crystal; symmetry; method; CIE L*; colour parameter a*; b* value; colour coordinate C* (CIELAB)
LaPdZn6 intermetallic; No. 123; r²SCAN; 88; -4; 7; 8
rubidium barium bismuth oxide Rb2BaBi2O7; No. 139; r²SCAN; 44; 4; -2; 4
calcium palladium phosphide Ca2Pd5P2; No. 123; r²SCAN; 82; 2; 3; 4
lanthanum platinum germanide La2Pt6Ge; No. 12; r²SCAN; 78; 2; 5; 5
Hf3Ni5; Cmcm; r²SCAN; 81; -1; 3; 3
K2Mg5Pb3 intermetallic; No. 139; r²SCAN; 79; 0.00; -2; 2
Y2ScCu3Ga4 intermetallic; No. 115; r²SCAN; 81; -1; 14; 14
Ba3Au2Zn3 intermetallic; No. 63; r²SCAN; 82; 0.00; 9; 9
titanium tantalum boride TiTa2B2; No. 127; r²SCAN; 77; -1; 2; 3
Mn2Fe2IrPtAl2; No. 115; r²SCAN; 79; 0.00; 3; 3
PdAu5Zn6; Immm; r²SCAN; 86; 9; 12; 16
La3MgCu3 intermetallic; No. 63; r²SCAN; 84; -1; 9; 9
niobium gold nitride Nb3AuN; No. 63; r²SCAN; 79; 0.00; 1; 1
lanthanum copper gallium silicide LaCuGa2Si; No. 44; r²SCAN; 80; -1; -1; 1
holmium nickel germanide Ho2NiGe6; No. 38; r²SCAN; 81; 0.00; 2; 2
LaAuAl intermetallic; No. 62; r²SCAN; 79; -1; 2; 3